DFT results

| formula | symmetry | theory | density of states within about 0.4 eV of the Fermi energy [states/eV per atom] |
|---|---|---|---|
| Y5AgSe2S2 | C2/m, monoclinic | v2-sregTM | 0.497 |